At the r2SCAN level, La8CuGe5 (space group I-4) shows a net magnetic moment of 0.0 μB/atom. At the r2SCAN level, Sn<sub>2</sub>AgLa<sub>3</sub> (space group Pnma) shows a net magnetic moment of 0.3 μB/atom. At the r2SCAN level, NpY<sub>2</sub>O<sub>6</sub> (space group P4<sub>2</sub>/mnm) shows a net magnetic moment of 0.1 μB/atom. According to r2SCAN, CoMnSb<sub>2</sub> (space group Pmma) has a net magnetic moment of 0.0 μB/atom.